r2SCAN gives MgZn5O6 (space group P31m) a mixing energy relative to ZnO and MgO in the P63mc structure of -3.228 meV per atom. HSE06 predicts that orthorhombic Mg2 O3 Zn1 (space group Cmc2_1) (remark: doubtful: it includes the strain energy of another functional's geometry) has a mixing energy relative to ZnO and MgO in the P63mc structure of -5.410 meV per atom.